Computed values

ZrSiO4 (space group I41/amd), P on Si's site, charge +1, D2d symmetry by RPBE at r2SCAN's lattice → mean separation of the defect's phosphorus atom from 4 neighbouring oxygen atoms 1.551 Å